Calculated properties

We ran r²SCAN on a Ga atom (bonded to 4 O; 3.05 Å from the defect) at interstitial H (charge -1; as H on metal; nearest metals Zn at 1.7 Å, Zn at 1.7 Å, Ga at 2.6 Å, Zn at 2.7 Å and Ga at 3.0 Å) in amorphous 1:3:6 indium-gallium-zinc oxide (remark: such values missed their lab check; a learned potential made the glass; usually not the lowest form at this charge) and found that its C_Q(⁷¹Ga) is -22.5 MHz and its EFG asymmetry parameter η is 0.76.
When Mo substituting for Ga (Mo_Ga) in monoclinic Ga2O3 (+3 charge state, on the gallium site with 4 oxygen neighbors between 1.84 and 1.87 Å) is calculated with r²SCAN (remark: such values missed their lab check), the initial-state O 1s core-level binding energy shift relative to pristine bulk for an atom 1.8 Å from the defect center (3rd highest value among 3 inequivalent site types at that distance) is 2.60 eV, the O 1s binding-energy shift from the defect-free crystal in the initial-state approximation (average of 2 atoms 1.8 Å from the defect center, 2nd highest shift of 3 distinct groups at that distance) is 2.84 eV, the initial-state O 1s core-level binding-energy shift relative to the perfect crystal (single atom 1.8 Å from the defect center, highest value among 3 inequivalent sites at that distance) is 3.15 eV, the initial-state shift in O 1s core-electron binding energy (ΔCEBE) from its perfect-crystal value, for a single atom 2.9 Å from the defect center is 1.30 eV, the initial-state chemical shift of the O 1s binding energy with respect to the defect-free host, averaged over 2 atoms located 3.3 Å from the center of the defect is 1.00 eV and the average initial-state O 1s core-level shift (CLS, binding-energy scale) from pristine bulk for 2 atoms in the shell 3.4 Å from the defect center, lower in value of the shell's 2 environments is 0.92 eV.
We ran HSE on Ir substituting for Hf (Ir_Hf) in monoclinic HfO2 (space group P2_1/c) and found that its minimum Ir–O interatomic distance in charge state 0 is 1.94 Å, its magnitude of the Ir displacement from its lattice site for defect charge 0 is 0.22 Å, its minimum Ir–O interatomic distance in charge state -1 is 1.99 Å, its magnitude of the Ir displacement from its lattice site for defect charge -1 is 0.29 Å, its minimum Ir–O interatomic distance in charge state -3 is 1.99 Å and its magnitude of the Ir displacement from its lattice site for defect charge -3 is 0.93 Å.
We ran r²SCAN+rVV10 on Cl2 on the bare GaN(10-10) surface (coverage 1.01 per nm², reacted: split into Cl (on N) and Cl (on Ga), 1 Cl-Cl bond opened) (remark: not checked against measurements; other products may be lower) and found that its energy of reactive adsorption from the gas phase, negative for exothermic adsorption is -3.25 eV.